EDIP (force field) run on 6H-SiC in P63mc, +1.8% shear strain between [11-20] and [1-100] finished: E(ε) − E(0) = 1.610 meV/atom, stress in shear = 2.768 GPa